Calculated properties

crystal, symmetry, system, functional, remark, result
HgSnBi₂, -, "slab model of the (112̄0) surface, about 9 Å thick ({110} on the underlying cubic axes), with Zn for the outermost Hg", GGA-PBEsol, -, mean distance to the closest neighbouring atom 2.907 Å; z_max − z_min of the atomic positions 6.863 Å; nearest-neighbour separation between a substitutional atom and the host film 2.783 Å
(1 1 0) RhNi₃Si₂ surface, Pmc2₁, 9.6 Å film, r²SCAN, -, surface energy per unit area 2.56 J/m2
Ag₃BiSe₄, C2/m, "Sb-for-Se substitution (next to 4 Ag and 2 Bi), 1 in 16", mBEEF, -, density of electronic states g(E) within roughly 0.4 eV on either side of the Fermi level 0.375 states/eV per atom
Sr₂LaTaO₆, P2₁/c, "Ca-for-La substitution, 1 in 4", r²SCAN, -, substitution energy 3.22 eV
HfTiS₂Se₂, Pm, "atomically thin sheet, 1 layer", rVV10, -, heat of formation -1.27 eV atom⁻¹
Sr₂PdNiAs₄, Pm, "Cd-for-Pd substitution, 1 in 4", HSE, -, substitution energy 1.57 eV
NaZnAsO₄, I4̄, -, GGA-PBEsol, -, conduction-band effective mass 0.43 mₑ
Cr₃Si, Pm3̄n, "Ag-for-Cr substitution, 1 in 24", r²SCAN, -, density of electronic states g(E) within roughly 0.4 eV on either side of the Fermi level 0.720 states/eV per atom
BaCaMgMoO6, F-43m, -, DFT-LDA, -, cell volume per atom 12.1 Å^3/atom
Y2AuIn8, Cmmm, "La substituting for Y, 1 in 6", HSE, doubtful: it includes the strain energy of another functional's geometry, substitution energy -0.39 eV
MgAgF₄, P2₁/c, "neutral F vacancy defect (3-fold site), 24-atom cell, from the pure elements", HSE, doubtful: it includes the strain energy of another functional's geometry, E_f 1.34 eV
(112̄0) NiAgCu₄Al₂ surface, R3m, 8.3 Å film, SG4, -, work function Φ 4.70 eV
Al₄As₃Sb, Cm, "In-for-Al substitution (site 3 of 6), 1 in 24", r2SCAN+D3(BJ), -, substitution energy 0.27 eV
ScZrBi, P4/nmm, -, GGA-PBEsol, -, C33 158.1 GPa; C44 27.38 GPa; ν_VRH 0.344
(1 0 0) Ba₂SbSnP surface, P2₁/m, 7.4 Å film, HSE, -, surface energy per unit area 0.27 J/m2
Mg2HgZnS4, P3m1, "(11-20) surface, 8.0 Å film", PBEsol+D3(BJ), -, conduction band minimum below the vacuum level 3.77 eV